Simulation summary

[r²SCAN] Au2GeSe4Zn [I-4]: cell volume per atom = 24.5 Å3/atom
[SOGGA] VReP2 (vanadium rhenium phosphide) [P-3m1]: cell volume per atom = 13.1 Å3/atom
[r²SCAN] CdMg2S2Se [R3m], at 4 GPa: cell volume per atom = 23.2 Å3/atom
[LDA] CaIn2PbI6 (calcium indium lead iodide) [R3]: cell volume per atom = 40.8 Å3/atom
[AM05] Ca4HgO5 (calcium mercury oxide) [I4/m]: cell volume per atom = 13.8 Å3/atom
[LDA] AsGa2N [R3m], P = 6 GPa: cell volume per atom = 15.5 Å3/atom
[GGA-PBEsol] V-Ir-Au compound V6IrAu [Pm-3]: cell volume per atom = 13.5 Å3/atom
[HSE] AuCl2HRb4 [P2/m]: cell volume per atom = 37.4 Å3/atom